Σ57 (445)[1-10] symmetric tilt grain boundary in fcc Rh | r²SCAN | nearest-neighbour Rh–Rh spacing (minimum) 2.50 Å